Simulation summary

Calculations on NbHfI$_{6}$ (space group P-62m) with r²SCAN+D4 yield a formation energy of -0.84 eV/atom.
Calculations on LaNaO$_{2}$ (space group R-3m) with DFT-r2SCAN yield a formation energy of -2.71 eV/atom.
Calculations on PtNiY (space group P6$_{3}$/mmc) with DFT-r2SCAN yield a formation energy of -0.82 eV/atom.
Calculations on ScAsO$_{3}$ (space group R3m) with DFT-r2SCAN yield a formation energy of -2.54 eV/atom.
With DFT-r2SCAN, we obtain for InOF (space group Fddd) a formation energy of -2.30 eV/atom.
With r²SCAN+rVV10, we obtain for FeMnCuTl$_{2}$Te$_{4}$ (space group P4$_{2}$22) a formation energy of -0.28 eV/atom.
Calculations on PbAlPdBa$_{5}$ (space group Fmmm) with DFT-r2SCAN yield a formation energy of -0.47 eV/atom.
Calculations on Zr$_{2}$BaO$_{5}$ (space group C2/m) with DFT-r2SCAN yield a formation energy of -3.56 eV/atom.